Computed values

- Au2CuSn3 (10-10) (space group P-3m1, trigonal), 11.1 Å slab: DFT (r2SCAN) work function 4.46 eV
- ordered LiBr0.5Cl0.5 (space group Imma, orthorhombic), Se-for-Br substitution (site 1 of 2), sublattice concentration 1/8: DFT (PBEsol) calculated widest gap near the Fermi level 3.926 eV, calculated gap between filled and empty levels 0.000 eV
- MgO, (110) surface slab, film thickness ~7 Å: RPBE ionization energy 4.40 eV
- V2H (space group I41/amd), neutral N interstitial, 24-atom cell: vdW-DF-cx density of states within about 0.4 eV of the Fermi level 0.526 states/eV per atom
- Pt2NiAgAl4 (space group Amm2, orthorhombic): DFT (r2SCAN) volume 14.1 Å³/atom
- Zn4S3Te (space group Amm2): r2SCAN+D3(BJ) volume 21.2 Å³/atom
- BiSb3Se2Te4, Ti-for-Sb substitution (site 2 of 3) in a sheet, sublattice concentration 1/6: SCAN calculated widest gap near the Fermi level 0.402 eV, calculated gap between filled and empty levels 0.046 eV
- Cu4Zn2HfTiSe8 (space group C2, monoclinic): PET-MAD-S 1.6 (machine-learned potential) formation energy -0.73 eV/atom
- InBNSb (space group P3m1, trigonal): PET-OMAD-S (machine-learned potential) lowest optical phonon at the zone centre (negative if imaginary) 67.70 cm⁻¹
- ordered Ta0.4Nb0.6N (space group C2, monoclinic), As-for-N substitution (site 1 of 3), dopant: As, 10%: hybrid DFT (HSE06) calculated widest gap near the Fermi level 0.233 eV, calculated gap between filled and empty levels 0.233 eV
- ZrGe (001) (space group Fm-3m, cubic), 5.4 Å slab: DFT (PBEsol) work function 4.40 eV
- ordered W0.5Mo0.5N (space group P3m1, trigonal): DFT (PBE) density of states within about 0.2 eV of the Fermi level 0.678 states/eV per atom
- corundum-type In2O3 (0001) (space group R-3c, rhombohedral), 7.3 Å slab: DFT (PBEsol) ionization energy 6.74 eV; vs experimental value: In2O3 (Ia-3): ionisation energy = 8.15 eV
- rock salt ZrC, N-for-C substitution, sublattice concentration 1/16: rVV10 density of states within about 0.4 eV of the Fermi level 0.163 states/eV per atom
- HfZrSi2O8 (space group I-4m2, tetragonal), neutral vacancy on the O sublattice (site 1 of 2), supercell of 36 atoms: PBE0 calculated widest gap near the Fermi level 4.705 eV, calculated gap between filled and empty levels 4.705 eV
- Na2Li2TeSe (space group R3m), (11-20) surface, 9.4 Å film: DFT (PBE) calculated band gap 2.42 eV
- O'3-NaNiO2 (100), 5.0 Å slab: vdW-DF-cx ionization energy 6.32 eV
- K2Ag2SiGeO6 (space group C2, monoclinic): PBE+D3(BJ) (remark: doubtful: it includes the strain energy of another functional's geometry) energy of mixing from KAgSiO3 and KAgGeO3 in the C2/c structure 3.528 meV/atom
- WMoTe4 (space group Pmmn), sheet, 2 layers: hybrid DFT (HSE06) calculated band gap 1.43 eV
- NbVO5 (space group Pmn21), (100) surface, 3.7 Å film: DFT (PBE) mean distance to the nearest neighbour 1.746 Å, distance between the film's outermost nuclei 2.611 Å, shortest distance between two atoms 1.619 Å
- GeSc2Se2Te2 (010) (space group Imm2, orthorhombic), 8.7 Å slab: DFT (PBE) electron affinity 4.17 eV
- AlCu (space group P21/m, monoclinic), neutral Al on the Cu site (12-fold site), Cu-rich limit, 32-atom supercell: DFT (PBEsol) formation energy 0.94 eV
- cubic Ti2C, neutral O at an interstitial site, supercell of 24 atoms: DFT (r2SCAN) density of states within about 0.4 eV of the Fermi level 0.477 states/eV per atom
- MnBi2Se4 (space group P-1), Sn substituting for Bi (7-fold site), 1 in 8: DFT (PBEsol) (remark: not the ground state) substitution energy -0.20 eV